First-principles data

Compound & Symmetry & Case & Theory & WF [eV] & experiment \\
\hline
Co3Cu2 & Immm & (001) surface, 19.0 Å film & vdW-DF-cx & 4.3 & - \\
galena (PbS) & Fm-3m & (110) surface, 6.4 Å film & DFT-PBEsol & 4.2 & PbS (Fm-3m): work function 4.8 eV \\
(100) intermetallic Ni$_{2}$GaBi surface & Pmn2$_{1}$ & 6.1 Å slab & DFT-PBE & 4.4 & - \\
(100) intermetallic RuCoNi surface & P2$_{1}$/m & 8.7 Å slab & DFT-PBE & 4.7 & - \\
ordered Sc$_{0.5}$In$_{0.5}$N & - & (010)-cut slab, ~8 Å slab cut parallel to {110} of the cubic parent structure, with Ga occupying the outermost Sc sites & DFT-r2SCAN & 5.0 & - \\
(10$\bar{1}$0) molybdenum mononitride surface & P6$_{3}$/mmc & 9.9 Å slab & r²SCAN+rVV10 & 4.9 & MoN (phase not stated): work function 5.33 eV (capacitor top electrode material) \\
(110) Heusler Ga$_{2}$IrLi surface & - & 6.4 Å slab & DFT-PBEsol & 4.4 & - \\
cobalt zinc telluride CoZnTe$_{2}$ & P$\bar{3}$m1 & (10$\bar{1}$0) surface plane, 7.3 Å slab & DFT-PBEsol & 4.6 & - \\